(2 3 1) fault in CsCl-type OsAl whose displacement vector moved from the antiphase value 1/2[1 -1 1] to roughly [0.65 -0.62 0.57] by PBEsol with spin–orbit coupling + Landauer transport (remark: the same calculation in r2SCAN missed its lab check on pure metals' clean boundaries; it slid to another displacement vector as it relaxed) → RA product 1.39 fΩ m², mean electron reflectance 63.4 %, conductance per area from the Landauer formula 0.4564 ×10¹⁵ S/m²
an adatom of K on free-standing monolayer GaSe by dielectric-dependent range-separated hybrid r2SCAN → thermodynamically stable charge state with the Fermi level at mid-gap 1 e, highest thermodynamically stable charge state 1 e, lowest stable charge state -1 e
hydrogen atom transfer from adsorbed 1,3-cyclohexadiene to the Rh(100) surface to leave the adsorbed CH2CHCHCHCHCH ring, chd: 1,3-cyclohexadiene by r2SCAN+rVV10//rev-vdW-DF2 (remark: the same calculation in rev-vdW-DF2 missed its lab check) → intrinsic activation energy of the surface step, from the adsorbed reactant 0.16 eV, transition-state energy relative to the gas-phase reactant -2.96 eV
CH3NH2 adsorbed on Al/Cu-terminated θ-CuAl2(101) by r2SCAN+rVV10//rev-vdW-DF2 (remark: the same calculation in rev-vdW-DF2 missed its lab check) → chemisorption or physisorption energy (negative if bound) -1.23 eV, formation energy referenced to gas-phase CH4, NH3 and H2 -0.08 eV
wurtzite ZnO with Na on 8.33% of the cation sites and compensating vacancies on 4.17% of the O sites, stress-free, one quasi-random Zn44Na4O46 cell by HSE06 hybrid DFT (remark: not checked against measurements) → kt2 (electromechanical coupling) 7.3 %
amorphous In-Zn oxide (In:Zn = 1:2), Zn atom (bonded to 4 O; 3.80 Å from the defect) (the higher in coupling of 2 such) at an O vacancy holding one H (charge +1; as H on metal; the missing O was bonded to 2 In and 2 Zn; nearest metals Zn at 1.9 Å, In at 2.0 Å, Zn at 2.3 Å, In at 2.4 Å and Zn at 3.3 Å) by HSE06 on r2SCAN geometries (remark: such values missed their lab check; a learned potential made the glass) → ⁶⁷Zn C_Q 29.8 MHz
bixbyite In2O3, P at an interstitial site (P_i), charge +5, no free-carrier scattering, 1e20 defects/cm³ by r2SCAN + T-matrix and Boltzmann transport (remark: this method missed its lab check on dopants that give free carriers; the defect's scattering is probably a little low; rough, as an atom is too loosely held to be harmonic) → 200 K lattice thermal conductivity 6.73 W/m·K, 400 K lattice thermal conductivity 4.61 W/m·K, 600 K lattice thermal conductivity 3.71 W/m·K
near-interface trivalent silicon (two Si back bonds, one O back bond), HfO2 on Si(001), 0.6 Å into the Si from interface 2, the lower (001) face of Si against HfO2, total charge 0, reaction: among the atoms of Si-F + H2O, a step that breaks Si-F, Hf-O, O-Hf, Hf-O and O-H and forms Si-O, O-Hf, O-H, Hf-F and Hf-O by r2SCAN+rVV10 (remark: one path at one site in one model; a more direct path may be much lower; an end point may not be fully relaxed; the products have a lower arrangement; not checked against measurements) → ETS − EFS 0.42 eV
zinc-blende SiGe in F-43m, interstitial Zn, an ordered alloy, charge +1, spin 1/2, about Td symmetry, nucleus: Si with 4 Ge at 2.41 to 2.47 Å and 1 Zn at 2.50 Å, 2.5 Å from the atom with the most spin, mean of 4 alike by r2SCAN on HSE06 geometries (remark: the isotropic part lacks core polarization) → Si-29 contact hyperfine constant -53.5 MHz, ²⁹Si dipolar hyperfine coupling T (A∥ = a_iso + 2T) 1.18 MHz
Nb at the (11-22)[1-100] symmetric tilt grain boundary in hcp Ru, substituting on the most compressed Ru site, one solute atom per 0.95 nm² by r2SCAN meta-GGA (remark: this method missed its lab check) → segregation energy ΔE_seg from a bulk Ru substitutional site (negative if bound) -0.04 eV
defective α-AlF3(01-12) surface with one AlF3 added as an ad-unit, reaction Al(OiPr)* + 2 F* → AlF2(OiPr)(g) at the added Al atom (originally bonded to 5 F), 1.92 nm² cell by HSE06-D3(BJ)//r2SCAN+rVV10 (remark: not checked against measurements) → E_des(etch product) 3.79 eV
antiferrodistortive SrTiO3, Au dopant on a Ti site (Au_Ti), net spin 1 μB at charge -2 and 0 μB at charge -3 by DD-r2SCAN + one-dimensional multiphonon theory with HSE06 coupling (remark: one charge is never the lowest (negative U); one vibration describes it poorly; depends on the cell's size; may include a distortion of the host itself; other routes probably dominate; depends on where the coupling is taken; such values missed their lab check badly, and real capture can be far faster) → hole capture cross-section σp at room temperature via direct multiphonon emission, defect charge q = -3 before capture 1.8e-17 cm²
SiH2Cl2 adsorption on GaAs(110) bearing Ga–OH and As–H terminations, one per top atom, coverage 0.74 per nm², reacted: split into SiOH3Cl (with OH from the surface, unbound) and Cl (on Ga), 1 Si-Cl bond opened by RPBE-D3//r2SCAN+rVV10 (remark: not checked against measurements; the surface is metastable, as it has a lower form; other products may be lower) → reactive adsorption energy from the gas (negative if exothermic) -1.56 eV
clean m-HfO2(-111), surface O atom (bonded to 2 Hf, and to Si of the adsorbate; 0.1 Å above the adsorbate-free surface's top heavy atom) beside reacted SiH3Cl (split into SiH3 (on O) and Cl (on Hf)), coverage 0.76 per nm² by r2SCAN+rVV10 (remark: other products may be lower) → smallest bond length d(O–Hf) 2.18 Å, longest O-Hf bond distance 2.19 Å, distance from surface O to the bonded Si atom of the adsorbate 1.64 Å
α-quartz SiO2 in P3221, C on Si's site next to Ge on Si's site, in its lowest form at each charge by r2SCAN meta-GGA (remark: not checked against measurements) → P_min (q = 0), lowest principal value of the elastic dipole tensor Pij (P > 0 for expansion) -8.7 eV, intermediate eigenvalue of the elastic dipole tensor in charge state 0 (positive for lattice expansion) -6.5 eV, P1 in the 0 charge state (elastic dipole principal values ordered P1 ≥ P2 ≥ P3, positive for dilatation of the crystal) -2.7 eV
amorphous indium gallium zinc oxide with an atomic ratio of In:Ga:Zn = 1:3:6, O atom (bonded to 1 In, 1 Ga and 1 Zn; 2.56 Å from the defect) at interstitial H (charge -1; as a hydroxyl; nearest metals Zn at 2.5 Å, Zn at 2.6 Å, In at 2.7 Å, In at 2.8 Å and In at 3.1 Å) by r2SCAN meta-GGA (remark: not checked against measurements; a learned potential made the glass; metals trap two of the electrons, and in HSE06 such forms are almost never as stable as charge +1; without the cell's charged background, about 0.2 eV higher per unit of positive charge; with the core hole its sign may differ) → O 1s XPS binding energy shift (initial-state approximation) referenced to the mean of all O sites in the defect-free film -0.20 eV, initial-state O 1s core-level binding energy shift relative to the same atom in the defect-free structure -0.45 eV